Within LAK, Sn2Si3Ge5 in #119 is found to have an E_form of 0.1 eV/atom.

Within PBE, WV3O8 in Cmmm is found to have an E_form of -2.3 eV/atom.

Within r2SCAN, Zn3Ge2 (zinc germanide) in #127 is found to have an E_form of 0.3 eV/atom.

Within PBEsol, Mn3WP2As2 in Pm is found to have an E_form of -0.4 eV/atom.

Within PBEsol, intermetallic Fe3CoNi8 in #47 is found to have an E_form of -0.1 eV/atom.

Within PBE, perovskite NaMoO3 (remark: doubtful: it includes the strain energy of another functional's geometry) is found to have an E_form of -2.0 eV/atom.

Experimentally, CaTl (Pm-3m) has a formation enthalpy of -163.2 kJ/mol. Within r2SCAN, CsCl-type CaTl in Pm-3m is found to have an E_form of -0.5 eV/atom.

SrCr4O8 (strontium chromium oxide) in #166 was studied in PBE+U, where its E_form equals -2.4 eV/atom.